Computed values

HSEsol predicts that tetragonal SnIn2MgAs4 (space group I-42m) has a theoretical least direct gap of 0.89 eV, a theoretical band gap with spin-orbit coupling of 0.78 eV, a density of 5.11 g/cm³ and an energy above competing phases of 0 meV/atom.
r²SCAN gives Bi2Ga4O9 (space group P21212) a shear modulus of 57 GPa and a Young's modulus of 144 GPa.
Meep, on r2SCAN predicts that tetragonal ScYSi (space group I4/mmm) has a wire-grid extinction ratio at 248 nm of 30.7 dB and a wire-grid transmittance at 248 nm of 44 %.
r2SCAN, from the optical spectrum gives tetragonal Al3AuNb2 (space group P4/mmm) a plasma energy of the free electrons of 4.47 eV.
r²SCAN predicts that monoclinic YSr2SbO6 (space group P2_1/c) has a lattice thermal conductivity along a at 300 K by the Boltzmann equation in r2SCAN of 3.24 W/(m K), a lattice thermal conductivity along b at 300 K by the Boltzmann equation in r2SCAN of 3.26 W/(m K), a lattice thermal conductivity along c at 300 K by the Boltzmann equation in r2SCAN of 3.42 W/(m K), a free path beyond which half of the heat is carried at 300 K by the Boltzmann equation in r2SCAN of 31.9 nm, a mean lattice thermal conductivity with one isotope of each element at 300 K by the Boltzmann equation in r2SCAN of 3.36 W/(m K) and a share of the heat-carrying phonons' scattering that is by four-phonon collisions at 300 K by the Boltzmann equation in r2SCAN of 9.6 %.
HSE gives Zn3In2Te6 (space group R3) a theoretical least direct gap of 1.56 eV.
r2SCAN+rVV10 predicts that tetragonal ZnPrSbO (space group P4/nmm) has a bulk modulus of 72 GPa.
r2SCAN+DMFT at 600 K with a fixed double counting gives trigonal Ni9Fe2Sb (space group P-3m1) (double counting: fixed, bands: r2scan, kelvin: 600) (remark: sensitive to the assumed scattering) a paramagnet's power factor at 600 K by DMFT of 1.9 μW/(cm K²).
DD-RSH-CAM with spin-orbit coupling gives Cu2GaAlSe2S2 (space group C2) a theoretical band gap of 2.78 eV.
r²SCAN predicts that cubic Zr4BN3 (space group Pm-3m) has a phonon-limited resistivity at 300 K of 23.2 μΩ cm.
AMSET without the carriers' screening of phonons (r2SCAN's bands fitted to HSE06's, with spin-orbit coupling) predicts that orthorhombic strontium indium oxide (SrIn2O4) (space group Pnma) has a mobility of electrons at 900 K by AMSET of 17 cm²/(V s), a peak power factor with electrons at 900 K by AMSET of 2.5 μW/(cm K²), a Seebeck coefficient with 10¹⁹ electrons per cm³ at 900 K by AMSET of -261 μV/K, a peak figure of merit with electrons at 900 K for an assumed lattice of 0.18, a mobility of electrons at 900 K by AMSET along the second-best axis of 17 cm²/(V s) and a rate at which polar phonons scatter electrons in the pure crystal at 900 K of 350.7 per ps.
r²SCAN predicts that orthorhombic Pr3As2S (space group Immm) has a resistivity at 300 K of a square wire 8 nm wide in r2SCAN, with any correction for spin-orbit coupling of 39.3 μΩ cm, a Drude lifetime of the electrons at 300 K of 13.8 fs, a phonon-limited resistivity at 77 K by Ziman's formula in r2SCAN, with any correction for spin-orbit coupling of 3.32 μΩ cm, a plasma energy in r2SCAN of 4.08 eV, a rise of the phonon-limited resistivity with temperature at 300 K in r2SCAN, with any correction for spin-orbit coupling of 0.361 % per K and a ratio of the highest to the lowest resistivity by direction in r2SCAN, with any correction for spin-orbit coupling of 1.06.
r²SCAN predicts that orthorhombic GaZnAgS3 (space group C222_1) has a net moment of 0.00 μB/atom.
r2SCAN+rVV10 gives tetragonal Sn4S5 (space group I4/m) a theoretical band gap of 0.00 eV.
r²SCAN gives the (011) surface of Tb6RhCd5 (space group Immm) a surface energy of 1.08 J/m2.
r²SCAN predicts that monoclinic MnLaCaSbO6 (space group Pc) has a frequency of the strongest infrared line of 368 cm⁻¹, a strength of the strongest infrared line of 1045 km/mol per formula unit, a strength per volume of all the infrared lines of 59.96 km/mol per Å³, a share of the strongest infrared line in the strength of all of 14 % and a highest vibration at Γ, without the longitudinal shift of 637 cm⁻¹.